{"formula": "ordered Hg₀.₅Zn₀.₅S", "sg": "P3m1", "xc": "r2SCAN meta-GGA", "me* [m0]": 0.10}
{"formula": "Ga₃Al₂N₃O₃", "sg": "Pmm2", "xc": "r2SCAN meta-GGA", "me* [m0]": 0.29}
{"formula": "Al₇As₅Sb₂", "sg": "R3m", "xc": "DFT-LDA", "me* [m0]": 0.11}
{"formula": "ordered Sc₀.₆In₀.₄N", "sg": "R-3m", "xc": "r²SCAN+rVV10", "me* [m0]": 0.64}